Simulation summary

HfTiN (Pmn21), (100) surface, 4.7 Å film by DFT (PBE) -> work function 3.51 eV
Au2AgPd (No. 187), (11-20) face, 8.7 Å film by r2SCAN meta-GGA -> work function 4.74 eV
fcc Ir, (111) face, 8.9 Å film by DFT (PBE) -> work function 5.49 eV [expt.: work function 5.78 eV (single crystal, (111) face, recommended from several methods)]
Ru2CoPtAl4 (P4/mmm), (110) surface, 8.4 Å film by DFT (PBEsol) -> work function 4.91 eV
Ag3Sn (No. 59), (100) face, 4.7 Å film by r²SCAN+D3(BJ) -> work function 4.48 eV
TaInSe2 (P-6m2), (11-20) surface, 6.8 Å film by DFT (PBEsol) -> work function 4.35 eV
NaYBi (I4/mmm), (100) surface, 9.6 Å film by DFT (PBEsol) -> work function 3.32 eV
RuPd2NiGe2 (No. 115), (001) face, 19.5 Å film by r2SCAN meta-GGA -> work function 4.65 eV
CoPd (No. 166), (10-10) face, 4.6 Å film by DFT (PBE) -> work function 4.73 eV
3R-MoSSe, free-standing 2D crystal, 4 layers by r2SCAN meta-GGA (remark: doubtful) -> work function 5.95 eV
ordered CuIn0.5Al1.5 (No. 42), (110) face, 8.6 Å film by DFT (PBE) -> work function 4.03 eV
B27 TiSi, (001) face, 7.4 Å film by DFT (PBE) -> work function 3.79 eV